Formula, Symmetry, Case, Method, Result
B3Ga2Li2O9Rb, P2/c, for T = 300 K, r²SCAN, frequency at 50% cumulative lattice thermal conductivity for 100 nm grains 79 1/cm; frequency at 90% cumulative lattice thermal conductivity for 100 nm grains 218 1/cm
Ga4LaMn3O12, Im-3, for T = 300 K, r2SCAN+U, frequency at 50% cumulative lattice thermal conductivity for 100 nm grains 91 1/cm; frequency at 90% cumulative lattice thermal conductivity for 100 nm grains 240 1/cm
O5SbV, C2/c, for T = 300 K, r²SCAN, frequency at 50% cumulative lattice thermal conductivity for 100 nm grains 84 1/cm; frequency at 90% cumulative lattice thermal conductivity for 100 nm grains 263 1/cm
tavorite LiFe(SO4)F, P-1, at 300 K, r2SCAN+U, frequency at 90% cumulative lattice thermal conductivity for 100 nm grains 186 1/cm
Zn4P6ON12, I-43m, at 300 K, r²SCAN, frequency at 50% cumulative lattice thermal conductivity for 100 nm grains 97 1/cm; frequency at 90% cumulative lattice thermal conductivity for 100 nm grains 437 1/cm
NaO8PrSe2, P-1, for T = 300 K, r²SCAN, frequency at 90% cumulative lattice thermal conductivity for 100 nm grains 379 1/cm
AuCuF6, R-3, for T = 300 K, r²SCAN, frequency at 50% cumulative lattice thermal conductivity for 100 nm grains 63 1/cm; frequency at 90% cumulative lattice thermal conductivity for 100 nm grains 254 1/cm
lithium cyanamide, I4/mmm, for T = 600 K, r²SCAN, frequency at 90% cumulative lattice thermal conductivity for 100 nm grains 306 1/cm
thallium dodecahydro-closo-dodecaborate, Fm-3, for T = 300 K, r²SCAN, frequency at 50% cumulative lattice thermal conductivity for 100 nm grains 24 1/cm; frequency at 90% cumulative lattice thermal conductivity for 100 nm grains 66 1/cm
B12ClCs3H12, R-3m, for T = 300 K, r²SCAN, frequency at 50% cumulative lattice thermal conductivity for 100 nm grains 28 1/cm; frequency at 90% cumulative lattice thermal conductivity for 100 nm grains 59 1/cm
C3N6Sm2, C2/m, for T = 600 K, r²SCAN, frequency at 90% cumulative lattice thermal conductivity for 100 nm grains 245 1/cm
O8PdS2, C2/m, for T = 600 K, r2SCAN+rVV10, frequency at 90% cumulative lattice thermal conductivity for 100 nm grains 355 1/cm
CaMo2O8Y, I-4, for T = 600 K, r2SCAN+U, frequency at 50% cumulative lattice thermal conductivity for 100 nm grains 63 1/cm; frequency at 90% cumulative lattice thermal conductivity for 100 nm grains 281 1/cm
silica, P21/c, for T = 300 K, r²SCAN, frequency at 50% cumulative lattice thermal conductivity for 100 nm grains 120 1/cm; frequency at 90% cumulative lattice thermal conductivity for 100 nm grains 469 1/cm
C2HN3, Cmc21, at 300 K, r²SCAN, frequency at 90% cumulative lattice thermal conductivity for 100 nm grains 559 1/cm
Ca3Mo2O12Si3, Ia-3d, for T = 300 K, r2SCAN+U, frequency at 50% cumulative lattice thermal conductivity for 100 nm grains 96 1/cm; frequency at 90% cumulative lattice thermal conductivity for 100 nm grains 239 1/cm
MgMnP2O7, C2, at 300 K, r2SCAN+U, frequency at 50% cumulative lattice thermal conductivity for 100 nm grains 175 1/cm; frequency at 90% cumulative lattice thermal conductivity for 100 nm grains 479 1/cm
BaPdO3, P63cm, at 300 K, r²SCAN, frequency at 50% cumulative lattice thermal conductivity for 100 nm grains 206 1/cm; frequency at 90% cumulative lattice thermal conductivity for 100 nm grains 339 1/cm
CaCu3O12Sn4, Im-3, for T = 600 K, r²SCAN, frequency at 50% cumulative lattice thermal conductivity for 100 nm grains 67 1/cm; frequency at 90% cumulative lattice thermal conductivity for 100 nm grains 470 1/cm
Ag2Al2SnS6, C2/m, at 300 K, r²SCAN, frequency at 50% cumulative lattice thermal conductivity for 100 nm grains 80 1/cm; frequency at 90% cumulative lattice thermal conductivity for 100 nm grains 215 1/cm
CaSn5Te6, C2/m, for T = 300 K, r2SCAN+rVV10, frequency at 50% cumulative lattice thermal conductivity for 100 nm grains 47 1/cm; frequency at 90% cumulative lattice thermal conductivity for 100 nm grains 92 1/cm
Ba2BiO6Sc, Fm-3m, for T = 300 K, r²SCAN, frequency at 50% cumulative lattice thermal conductivity for 100 nm grains 111 1/cm; frequency at 90% cumulative lattice thermal conductivity for 100 nm grains 286 1/cm
Ba2CaO6Pd3, Fmmm, for T = 300 K, r²SCAN, frequency at 50% cumulative lattice thermal conductivity for 100 nm grains 155 1/cm; frequency at 90% cumulative lattice thermal conductivity for 100 nm grains 265 1/cm
O24P6SbTa3, R3, for T = 300 K, r²SCAN, frequency at 90% cumulative lattice thermal conductivity for 100 nm grains 200 1/cm